rev-vdW-DF2 run on pseudomorphic Pd on bare cubic TaN(100) (remark: the same calculation in r2SCAN+rVV10 missed its lab check on wetting; includes a change of the substrate itself; a soft, vacancy-free slab, unlike the real crystal) finished: energy change per atom on transferring metal from its unstrained bulk to monolayer 3 = 0.15 eV